DFT results

orthorhombic AuAg8In2Sb in Amm2, +0.8% biaxial strain in the (001) plane by MACE-MPA-0 (machine-learned potential) => mean atomic volume 20 Å3/atom
CuPt-ordered Ga2AsSb in R3m, on the lattice of Al2AsSb by PBE => lowest zone-center optical phonon frequency (negative if imaginary) 48.78 cm^-1
beta-Y2Si2O7 in C2/m by MACE-MPA-0 (machine-learned potential) => ΔEf -3.4 eV/atom
trigonal TaWS2Se2 in P3m1 by PBE+D3(BJ) => lattice parameter a 3.290 Å, lattice constant c 12.36 Å, ρ 8.416 g cm⁻³, average nearest-neighbor distance 2.480 Å
monoclinic Zn2Sn3O8 in C2/m by PBEsol => mean atomic volume 12 Å3/atom
InGaSe2, 2D sheet by PBE+D3(BJ) => electron affinity 3.8 eV
ScGa2AlO6 in R3 by MACE-MPA-0 (machine-learned potential) => modulus of rigidity (Hill average) 84.65 GPa, Young's modulus E in the Hill approximation 220.3 GPa, second-order elastic constant C11 347.2 GPa, second-order elastic constant C12 159.6 GPa, second-order elastic constant C13 103.6 GPa, second-order elastic constant C33 266.4 GPa
hexagonal Sn2SbI in P-6m2 by PET-OMAD-S (machine-learned potential) (remark: without LO-TO splitting) => ω_max(Γ) 143 cm^-1
HfZrSe4 in I-4m2 by MACE-MPA-0 (machine-learned potential) => lowest zone-center optical phonon frequency (negative if imaginary) -46.54 cm^-1
wurtzite CdSe in P63mc by revPBE+D3 => calculated bandgap energy 0.8 eV [expt.: band gap = 1.74 eV (300 K)]
YScAl2O6 in Imm2 by HSE06 => calculated lowest direct band-gap energy E_dir 5.647 eV
h-BN in P63/mmc, at 2 GPa by PBE (remark: doubtful) => orientationally averaged effective hole mass (harmonic average) 0.895 m₀
trigonal Ga2AlAs3 in P3m1 by PBE+D3(BJ) => ΔEf -0.4 eV/atom
trigonal Mn2NiS2Se in P3m1 by PET-OMat-S (machine-learned potential) => lowest zone-center optical phonon frequency (negative if imaginary) 74.30 cm^-1
orthorhombic AlCu in Pmmn, +2.4% biaxial strain in the (010) plane by EAM (force field) (remark: doubtful: it relaxed to a cell whose proportions differ from the given one's by over 8%; without LO-TO splitting) => ω_max(Γ) 276 cm^-1
trigonal Re2SeTe3 in P3m1 by rev-vdW-DF2 => mean atomic volume 24 Å3/atom